Compound  Space group  System  Functional  Remark  Result
3R-CuLaO2  -  Cu-site vanadium, sublattice concentration 1/8  PBEsol+SOC  -  net spin moment of the cell 2 μB; largest orbital moment on one atom, in size 0.010 μB
H3OBr  -  neutral vacant H site (Va_{H}) in a sheet, supercell of 35 atoms  PBEsol+SOC  -  net spin moment of the cell 0.996 μB; largest spin moment on one atom 0.430 μB; largest orbital moment on one atom, in size 0.030 μB
H2Ti6O13  No. 12  neutral vacant Ti site (Va_{Ti}) (site 2 of 3), supercell of 42 atoms  DFT-r2SCAN  -  net spin moment of the cell 4 μB; largest spin moment on one atom 0.714 μB
ScMg2SbO6  No. 146  neutral vacant Sb site (Va_{Sb}), supercell of 40 atoms  optB88-vdW  -  net spin moment of the cell 5.001 μB; largest spin moment on one atom 0.588 μB
anti-ReO3 cuprous nitride  -  Cu-site Co (Co_{Cu}), sublattice concentration 1/24  DFT-PBEsol  -  net spin moment of the cell 2.05 μB; largest spin moment on one atom 1.494 μB
Fe3B7O13Cl  R3c  neutral B vacancy (site 3 of 3), 48-atom cell  DFT (LDA)  -  net spin moment of the cell 27 μB; largest spin moment on one atom 3.338 μB
scheelite scandium vanadate  -  vanadium-site Hf (Hf_{V}), sublattice concentration 1/10  SCAN+rVV10  -  net spin moment of the cell 0.999 μB; largest spin moment on one atom 0.100 μB
triclinic CaSi2O5  -  Si-site Sb (Sb_{Si}) (site 5 of 5), sublattice concentration 1/8  SCAN+rVV10  -  net spin moment of the cell 1 μB; largest spin moment on one atom 0.223 μB
Al3PtFe2  No. 123  neutral vacant Al site (Va_{Al}) (14-fold site), supercell of 24 atoms  DFT-PBEsol  doubtful  net spin moment of the cell 5.873 μB
Cs4HCl2Br  No. 10  neutral vacant Cl site (Va_{Cl}) (site 2 of 2), supercell of 32 atoms  DFT-PBEsol  -  net spin moment of the cell 1 μB; largest spin moment on one atom 0.017 μB
PbHgO3  No. 148  neutral vacant Hg site (Va_{Hg}), supercell of 40 atoms  DFT-PBEsol  -  net spin moment of the cell 2.074 μB; largest spin moment on one atom 0.133 μB
Sb3AsS6  -  neutral vacant As site (Va_{As}) in a sheet, supercell of 40 atoms  DFT-PBEsol  doubtful  net spin moment of the cell 0.428 μB; largest spin moment on one atom 0.031 μB
delafossite CuAlO2  R-3m  Pt substituting for Al, 1 in 16  PBEsol+SOC  -  net spin moment of the cell 0.985 μB; largest spin moment on one atom 0.521 μB; largest orbital moment on one atom, in size 0.066 μB
breathing pyrochlore Cr4InCuS8  -  S-site Cl (Cl_{S}) (next to 3 Cr and 1 In), sublattice concentration 1/16  DFT-r2SCAN  doubtful: the moment doesn't fit the electron count, so bands are partly filled on this k-mesh  net spin moment of the cell 24.48 μB; largest spin moment on one atom 3.065 μB
monoclinic tungstic oxide  No. 14  W-site Zn (Zn_{W}) (site 2 of 2), sublattice concentration 1/8  DFT-PBEsol  -  net spin moment of the cell 4 μB
AlBN2  No. 115  neutral vacant N site (Va_{N}) (next to 4 Al), supercell of 32 atoms  DFT-PBEsol  -  net spin moment of the cell 0.998 μB; largest spin moment on one atom 0.055 μB
TiO2-II  Pbcn  Lu substituting for Ti, 1 in 16  r²SCAN+D3(BJ)-ATM  doubtful: the moment doesn't fit the electron count, so bands are partly filled on this k-mesh  net spin moment of the cell 0.853 μB; largest spin moment on one atom 0.076 μB
AgCr2S4  No. 141  neutral S-on-Cr antisite (S_{Cr}), supercell of 28 atoms  DFT-HSE06  -  net spin moment of the cell 18.27 μB; largest spin moment on one atom 3.014 μB
Cs2NaNbOF5  I4mm  V substituting for Nb, 1 in 4  DFT-HSE06  doubtful: the run may have ended in a false, metastable or unconverged electronic or spin state  net spin moment of the cell 2 μB
ZrAgCsF6  No. 149  neutral vacant Cs site (Va_{Cs}), supercell of 54 atoms  r²SCAN+D3(BJ)-ATM  -  net spin moment of the cell 1 μB; largest spin moment on one atom 0.129 μB
CoTlB2O6  No. 148  Co-site Mn (Mn_{Co}), sublattice concentration 1/4  DFT-PBEsol  doubtful: the cells may be in different spin or electronic states, so their differences needn't come from the stated change  net spin moment of the cell 14 μB; largest spin moment on one atom 2.834 μB
AlIn6P5Sb2  No. 160  neutral vacant In site (Va_{In}) (site 1 of 6), supercell of 42 atoms  DFT (LDA)  doubtful: the moment doesn't fit the electron count, so bands are partly filled on this k-mesh  net spin moment of the cell 0.514 μB; largest spin moment on one atom 0.098 μB
c-zirconium(IV) nitride  No. 220  Zr-site Fe (Fe_{Zr}), sublattice concentration 1/12  DFT-r2SCAN  doubtful: the moment doesn't fit the electron count, so bands are partly filled on this k-mesh  net spin moment of the cell 4.146 μB; largest spin moment on one atom 3.314 μB
AuKTe2  No. 127  Te-site Sb (Sb_{Te}), sublattice concentration 1/16  DFT-r2SCAN  -  net spin moment of the cell 0.999 μB; largest spin moment on one atom 0.299 μB